Calculated properties

r2SCAN+rVV10 gives HfCl4 adsorbed on a free monolayer of WS2 (coverage 0.72 per nm², intact) a minimum nonbonded Hf(ads)···S(surf) distance of 3.92 Å and a largest change in d(Hf–Cl) from the free to the adsorbed molecule of 0.004 Å.
detailed balance with unit sticking on rev-vdW-DF2 predicts that AlBr3 adsorbed on Al3Sc(111) exposing both Al and Sc atoms (remark: this method missed its lab check on binding energies) has a log10 k_des(200 °C) in s⁻¹ of -4.7, a log10 k_des(300 °C) in s⁻¹ of -1.1 and a log10 k_des(400 °C) in s⁻¹ of 1.4.